Calculated properties

[r2SCAN ΔSCF] amorphous In-Ga-Zn oxide (In:Ga:Zn = 3:2:1), In atom (neighbours O at 2.13, 2.19, 2.20 and 2.30 Å; H at 1.77 Å; nearest metal Ga at 2.92 Å; 1.77 Å from the defect) at an O vacancy holding one H (charge -1; as H on metal; the missing O was bonded to 2 In and 1 Zn; nearest metals In at 2.0 Å, Zn at 2.3 Å, In at 2.5 Å, Ga at 2.8 Å and Ga at 3.4 Å) (remark: not checked against measurements; a learned potential made the glass; it may ionize in a larger cell; metals trap two of the electrons, and in HSE06 such forms are almost never as stable as charge +1; without the cell's charged background, about 0.2 eV higher per unit of positive charge): In 3d core-level shift (CLS) from the mean In binding energy in the pristine film = 0.55 eV